According to PBEsol+D3(BJ), monoclinic SnCdCu₂O₄ (C2, #5) has a highest spin moment of any atom of 0.394 Bohr magnetons.